DFT results

Q: What does rev-vdW-DF2 give for solid La(C2H12B2N)3(thf) (C2H12B2N has SMILES [BH3-][N+]([BH3-])(C)C) (molecular crystal, space group Pca21, 8 formula units per primitive cell, hypothetical packing copied from the Nd analogue, an ordered model of a disordered crystal)?
A: The La-O bond length (avg.) is 2.547 Å, the La-B bond length (avg.) is 2.920 Å, the intermolecular d_min(H···H) is 1.95 Å, the shortest intermolecular d(C···H) is 2.70 Å and the shortest intermolecular d(B···H) is 2.91 Å.

Task: estimate the rev-vdW-DF2 result for solid La(C9H15O2)3(bipy) (C9H15O2 has SMILES CC(C)C(=O)C=C([O-])C(C)C) (molecular crystal, space group P-1, Z = 4 in the primitive cell, hypothetical structure based on the Er analogue).
Answer: La-O bond length (avg.) 2.464 Å, La-N bond length (avg.) 2.732 Å, shortest intermolecular d(O···H) 2.26 Å, shortest intermolecular d(C···H) 2.59 Å, intermolecular d_min(H···H) 2.17 Å and shortest intermolecular d(La···C) 4.03 Å